First-principles data

compound	symmetry	case	theory	result
NbSi2	No. 180	C40, [-12-10](0001) shear, all other σ_ij = 0	DFT-r2SCAN	relative volume change at 21% shear strain 1.0 %; relative volume change at 21.4% shear strain 1.1 %; relative volume change at 21.9% shear strain 1.1 %; relative volume change at 22.3% shear strain 1.2 %; relative volume change at 22.8% shear strain 1.2 %; relative volume change at 24.5% shear strain 2.1 %
ZrN	Fm-3m	in tension along [110], other stresses relaxed	DFT-r2SCAN	ΔV/V_0 at 1% tensile strain 0.5 %; ΔV/V_0 at 2.5% tensile strain 1.1 %; ΔV/V_0 at 5% tensile strain 2.3 %; ΔV/V_0 at 7.5% tensile strain 3.5 %; ΔV/V_0 at 10% tensile strain 4.8 %; ΔV/V_0 at 12.5% tensile strain 6.2 %